DFT results

The Y_B defect in h-BN in P63/mmc was studied in DD-RSH-CAM, where its d_min(Y–N), q = +2 equals 2.14 Å, its off-centre displacement of the Y atom at charge +2 equals 1.38 Å, its d_min(Y–N), q = +1 equals 2.08 Å, its off-centre displacement of the Y atom at charge +1 equals 1.23 Å, its d_min(Y–N), q = 0 equals 2.07 Å and its off-centre displacement of the Y atom at charge 0 equals 1.06 Å.